Compound & Case & Method & Voronoi spin population of the atom [electrons] \\
\hline
c-Si & aluminum–gold defect pair (Al_Si–Au_Si), charge +1, spin 1/2, about Cs symmetry, nucleus: Si with 3 Si at 2.33 to 2.37 Å and 1 Au at 2.45 Å, 4.12 Å from the atom with the most spin, mean of 2 alike & r²SCAN on HSE06 geometries & 0.069 \\